Simulation summary

According to r2SCAN+rVV10, V2Sn2S7Se (P3m1) has a mass per unit volume of 4.256 g/cm3, a mean nearest-neighbour distance of 2.480 angstrom, a unit cell dimension a of 3.509 angstrom, a c of 23.52 angstrom and a ⟨dNN⟩ (V site, 6-fold coordination) of 2.444 angstrom.

According to r2SCAN meta-GGA, ZrPt2In (Pm-3m) has a mass per unit volume of 13.38 g/cm3, a mean nearest-neighbour distance of 2.820 angstrom and a unit cell dimension a of 6.665 angstrom.

According to r2SCAN meta-GGA, Os2Al3Ga (C2) has a mass per unit volume of 10.60 g/cm3, a mean nearest-neighbour distance of 2.577 angstrom, a unit cell dimension a of 4.682 angstrom, a unit cell dimension b of 8.062 angstrom, a c of 4.982 angstrom and a lattice angle β of the conventional cell of 117.8 deg.

At the r2SCAN meta-GGA level, YAg3Al2 (Cmmm) shows a mass per unit volume of 6.811 g/cm3, a mean nearest-neighbour distance of 2.759 angstrom, a unit cell dimension a of 5.365 angstrom, a unit cell dimension b of 9.511 angstrom, a c of 4.458 angstrom and a mean first-shell distance ⟨R⟩ for the Ag site of 2.888 angstrom.

At the DFT (PBEsol) level, TiCrB4 (P6/mmm, #191) shows a mass per unit volume of 5.054 g/cm3, a mean nearest-neighbour distance of 1.909 angstrom, a unit cell dimension a of 2.999 angstrom, a c of 12.07 angstrom and a ⟨dNN⟩ (Ti site, 12-fold coordination) of 2.341 angstrom.

According to HSE06 hybrid DFT, Al3BAs4 (R3m, #160) has a mass per unit volume of 3.948 g/cm3, a mean nearest-neighbour distance of 2.310 angstrom, a unit cell dimension a of 3.859 angstrom, a c of 38.30 angstrom and a mean first-shell distance ⟨R⟩ for the As site of 2.369 angstrom.

According to r2SCAN meta-GGA, Ti4TaCu5 (P4/mmm, #123) has a mass per unit volume of 8.057 g/cm3, a mean nearest-neighbour distance of 2.704 angstrom, a unit cell dimension a of 2.732 angstrom, a c of 19.05 angstrom and a ⟨dNN⟩ (Cu site, 12-fold coordination) of 2.720 angstrom.

According to r2SCAN meta-GGA, Ti3Mo2Cu (P-3m1, #164) has a mass per unit volume of 7.273 g/cm3, a mean nearest-neighbour distance of 2.671 angstrom, a unit cell dimension a of 4.402 angstrom, a c of 5.429 angstrom and a ⟨dNN⟩ (Mo site, 11-fold coordination) of 2.798 angstrom.

According to DFT (PBEsol), Ni3CoSn3 (Cm, #8) has a mass per unit volume of 8.951 g/cm3, a mean nearest-neighbour distance of 2.452 angstrom, a unit cell dimension a of 11.91 angstrom, a unit cell dimension b of 3.968 angstrom, a c of 4.956 angstrom and a lattice angle β of the conventional cell of 110.5 deg.

According to r2SCAN meta-GGA, Ru3Ga (Pm-3m, #221) has a mass per unit volume of 11.23 g/cm3, a mean nearest-neighbour distance of 2.691 angstrom, a unit cell dimension a of 3.806 angstrom and a ⟨dNN⟩ (Ru site, 12-fold coordination) of 2.691 angstrom.

At the HSE06 hybrid DFT level, BaPb2Hf3O9 (Cmmm, #65) shows a mass per unit volume of 9.683 g/cm3, a mean nearest-neighbour distance of 2.228 angstrom, a unit cell dimension a of 5.838 angstrom, a unit cell dimension b of 17.51 angstrom, a c of 4.131 angstrom and a ⟨dNN⟩ (Ba site, 12-fold coordination) of 2.925 angstrom.

According to DFT (PBEsol), Mn3IrRhSe8 (Cm, #8) (at 4 GPa) (remark: not the ground state) has a mass per unit volume of 8.014 g/cm3, a mean nearest-neighbour distance of 2.412 angstrom, a shortest bond length from Ir to its first coordination sphere of 2.389 angstrom, a largest Ir–ligand distance in the first coordination shell of 2.589 angstrom and a volume strain εV of -16.30 %.